{"compound": "Zn2PtO4", "space_group": "Cmmm", "method": "MACE-MPA-0 (machine-learned potential)", "bulk modulus K [GPa]": 114}
{"compound": "orthorhombic V2In", "space_group": "Cmcm", "method": "PET-MAD-S 1.6 (machine-learned potential)", "bulk modulus K [GPa]": 145}
{"compound": "tetragonal Ir8Si", "space_group": "I4/mmm", "method": "r²SCAN", "bulk modulus K [GPa]": 346}
{"compound": "RbAuC2", "space_group": "P4/mmm", "method": "r²SCAN", "bulk modulus K [GPa]": 36}
{"compound": "hexagonal TaNi3", "space_group": "P6_3/mmc", "method": "SevenNet-0 (machine-learned potential)", "bulk modulus K [GPa]": 230}
{"compound": "tetragonal PtAgIr6", "space_group": "P4/mmm", "method": "r²SCAN", "bulk modulus K [GPa]": 314}
{"compound": "VMnIrNi", "space_group": "Pmmm", "method": "GGA-PBEsol", "remark": "doubtful", "bulk modulus K [GPa]": 242}
{"compound": "orthorhombic Fe7Pt", "space_group": "Pmmm", "method": "PET-OMat-S (machine-learned potential)", "bulk modulus K [GPa]": 126}
{"compound": "AlInSi2S6", "space_group": "P312", "method": "rev-vdW-DF2", "bulk modulus K [GPa]": 38}
{"compound": "trigonal HfPd2O6", "space_group": "P-31m", "method": "vdW-DF", "bulk modulus K [GPa]": 181}
{"compound": "orthorhombic Pt6Zn3Al2Ga", "space_group": "Cmmm", "method": "PET-OMat-S (machine-learned potential)", "bulk modulus K [GPa]": 171}
{"compound": "V2Pd3Zn", "space_group": "P4/mmm", "method": "PET-OMat-S (machine-learned potential)", "bulk modulus K [GPa]": 172}
{"compound": "rhombohedral Nb2AuAl3", "space_group": "R-3m", "system": "with the lattice vectors of Nb2NiAl3", "method": "r²SCAN", "bulk modulus K [GPa]": 230}
{"compound": "hexagonal ZnWN2", "space_group": "P6_3/mmc", "method": "r²SCAN", "bulk modulus K [GPa]": 289}
{"compound": "tetragonal MoWB", "space_group": "P4/mbm", "method": "MACE-MPA-0 (machine-learned potential)", "bulk modulus K [GPa]": 326}
{"compound": "WRh3", "space_group": "P63/mmc", "method": "HSE", "bulk modulus K [GPa]": 329}
{"compound": "Co2B", "space_group": "I4/mcm", "method": "HSE", "bulk modulus K [GPa]": 264}
{"compound": "trigonal BeCdHgSe3", "space_group": "P3m1", "method": "GGA-PBEsol", "bulk modulus K [GPa]": 56}
{"compound": "tetragonal Y3NiAg2", "space_group": "P4/mmm", "method": "r²SCAN", "bulk modulus K [GPa]": 77}
{"compound": "rhombohedral Sr4Te3", "space_group": "R-3m", "method": "GAM", "bulk modulus K [GPa]": 24}
{"compound": "NaCl-type copper(II) oxide", "method": "SevenNet-l3i5 (machine-learned potential)", "bulk modulus K [GPa]": 172}
{"compound": "rhombohedral CdNiC2O6", "space_group": "R-3", "method": "SevenNet-0 (machine-learned potential)", "bulk modulus K [GPa]": 100}
{"compound": "tetragonal Mn2Ti2CSi2", "space_group": "I4/mmm", "system": "with the lattice vectors of Mn2Zr2CSi2", "method": "GGA-PBEsol", "bulk modulus K [GPa]": 116}
{"compound": "BaTa4O6", "space_group": "P4/mmm", "method": "r²SCAN", "bulk modulus K [GPa]": 220}